Hf$_{0.5}$Zr$_{0.5}$O$_2$ in the polar orthorhombic Pca2_1 phase, (001) film at -3% biaxial strain, one quasi-random Hf16Zr16O64 cell, single domain, axis 1 the long one and 3 along the polarization as counted from fluorite / LDA (remark: not checked against measurements) / elastic constant C44 95 GPa / elastic constant C55 113 GPa / elastic constant C66 163 GPa
Hf$_{0.5}$Zr$_{0.5}$O$_2$ in the polar orthorhombic Pca2_1 structure with V replacing 12.5% of the cations and 3.12% of the cation sites left empty for charge compensation, stress-free, one quasi-random Zr14Hf13V4O64 cell, single domain, axis 1 the long one and 3 along the polarization as counted from fluorite / LDA (remark: not checked against measurements) / elastic constant C44 57 GPa / elastic constant C55 61 GPa / elastic constant C66 84 GPa
Pca2₁ ZrO$_2$ with Y on 3.12% and Ta on 3.12% of the cation sites, stress-free, one quasi-random Zr30YTaO64 cell, single domain, axis 1 the long one and 3 along the polarization as counted from fluorite / LDA (remark: not checked against measurements) / elastic constant C44 86 GPa / elastic constant C55 93 GPa / elastic constant C66 130 GPa
orthorhombic Pca2_1 HfO$_2$:Al (6.25% of cation sites) with compensating vacancies on 1.56% and additional uncompensated vacancies on 3.12% of the O sites, stress-free, one quasi-random Hf30Al2O61 cell, single domain, axis 1 the long one and 3 along the polarization as counted from fluorite / r²SCAN+rVV10 (remark: not checked against measurements) / elastic constant C44 85 GPa / elastic constant C55 79 GPa / elastic constant C66 117 GPa
polar orthorhombic HfO$_2$ with Te substituting for 12.5% of the cations, stress-free, one quasi-random Hf28Te4O64 cell, single domain, axis 1 the long one and 3 along the polarization as counted from fluorite / r2SCAN (remark: not checked against measurements) / elastic constant C44 95 GPa / elastic constant C55 91 GPa / elastic constant C66 114 GPa
polar orthorhombic (Pca21) ZrO2 with Si on 6.25% of the cation sites, with the dopants filling adjacent cation planes in turn, normal to the polar phase's b axis, stress-free, Zr30Si2O64 cell, single domain, axis 1 the long one and 3 along the polarization as counted from fluorite / HSE06 (remark: not checked against measurements) / elastic constant C44 71 GPa / elastic constant C55 50 GPa / elastic constant C66 90 GPa
polar orthorhombic (Pca21) HfO2 with N on 6.25% of the anion sites and compensating vacancies on 3.12% of the O sites, stress-free, Hf32O58N4 cell, single domain, axis 1 the long one and 3 along the polarization as counted from fluorite / PBEsol (remark: not checked against measurements) / elastic constant C44 77 GPa / elastic constant C55 79 GPa / elastic constant C66 107 GPa
gallium-doped ZrO$_2$ in the polar Pca2_1 phase, Ga on 6.25% of cation sites with compensating V_O on 1.56% of O sites, (111) film at -1% biaxial strain, one quasi-random Zr30Ga2O63 cell, single domain, axis 1 the long one and 3 along the polarization as counted from fluorite / r2SCAN (remark: not checked against measurements; the polar phase is strongly distorted) / elastic constant C44 50 GPa / elastic constant C55 50 GPa / elastic constant C66 61 GPa
calcium-doped ZrO$_2$ in the polar Pca2_1 phase, Ca on 3.12% of cation sites with compensating V_O on 1.56% of O sites, (001) film at +2% biaxial strain, one quasi-random Zr31CaO63 cell, single domain, axis 1 the long one and 3 along the polarization as counted from fluorite / PBEsol (remark: not checked against measurements) / elastic constant C44 72 GPa / elastic constant C55 59 GPa / elastic constant C66 88 GPa
barium-doped Hf$_{0.25}$Zr$_{0.75}$O$_2$ in the polar Pca2_1 phase, Ba on 6.25% of cation sites with compensating V_O on 3.12% of O sites, stress-free, one quasi-random Zr23Hf7Ba2O62 cell, single domain, axis 1 the long one and 3 along the polarization as counted from fluorite / PBEsol (remark: not checked against measurements) / elastic constant C44 78 GPa / elastic constant C55 71 GPa / elastic constant C66 95 GPa
polar orthorhombic (Pca21) ZrO2 with La on 6.25% of the cation sites and compensating vacancies on 1.56% of the O sites, (111) film at +2% biaxial strain, one quasi-random Zr30La2O63 cell, single domain, axis 1 the long one and 3 along the polarization as counted from fluorite / PBEsol (remark: not checked against measurements) / elastic constant C44 68 GPa / elastic constant C55 50 GPa / elastic constant C66 80 GPa
Pca21-phase HfO$_2$ doped with 6.25% La and 6.25% Gd (cation-site basis) and containing 3.12% compensating O vacancies (O-site basis), stress-free, one quasi-random Hf28La2Gd2O62 cell, single domain, axis 1 the long one and 3 along the polarization as counted from fluorite / HSE06 (remark: not checked against measurements; the polar phase is strongly distorted) / elastic constant C44 69 GPa / elastic constant C55 63 GPa / elastic constant C66 88 GPa
polar orthorhombic (Pca21) Hf0.5Zr0.5O2 with La on 6.25% of the cation sites and compensating vacancies on 1.56% of the O sites, (111) film at +1% biaxial strain, one quasi-random Hf15Zr15La2O63 cell, single domain, axis 1 the long one and 3 along the polarization as counted from fluorite / PBEsol (remark: not checked against measurements) / elastic constant C44 77 GPa / elastic constant C55 68 GPa / elastic constant C66 101 GPa
polar orthorhombic (Pca21) HfO2 with Ca on 3.12% of the cation sites and compensating vacancies on 1.56% of the O sites, stress-free, one quasi-random Hf31CaO63 cell, single domain, axis 1 the long one and 3 along the polarization as counted from fluorite / r2SCAN (remark: not checked against measurements) / elastic constant C44 92 GPa / elastic constant C55 85 GPa / elastic constant C66 124 GPa
Hf$_{0.5}$Zr$_{0.5}$O$_2$ (polar orthorhombic, No. 29) doped with Nb on 12.5% of cation sites and N on 6.25% of anion sites, stress-free, one quasi-random Hf14Zr14Nb4O60N4 cell, single domain, axis 1 the long one and 3 along the polarization as counted from fluorite / r²SCAN+rVV10 (remark: not checked against measurements) / elastic constant C44 91 GPa / elastic constant C55 92 GPa / elastic constant C66 130 GPa
polar orthorhombic (Pca21) HfO2 with uncompensated vacancies on 3.12% of the O sites, (001) film at -2% biaxial strain, Hf32O62 cell, single domain, axis 1 the long one and 3 along the polarization as counted from fluorite / PBEsol (remark: not checked against measurements) / elastic constant C44 93 GPa / elastic constant C55 102 GPa / elastic constant C66 150 GPa